Simulation summary

* m-hafnium(IV) oxide, Cu interstitial defect, charge 0, spin 1/2, about C1 symmetry, nucleus: Hf with 7 O at 2.08 to 2.30 Å and 1 Cu at 2.57 Å, 2.57 Å from the atom with the most spin: DFT-HSE06 (remark: hardly checked against measurements for such a metal; this charge is never the stable one; the orbital term is left out, and may be large; the isotropic part lacks core polarization) principal ¹⁷⁷Hf hyperfine value (smallest in size) 15.4 MHz, principal ¹⁷⁷Hf hyperfine value (middle in size) 19.0 MHz, principal ¹⁷⁷Hf hyperfine value (largest in size) 41.4 MHz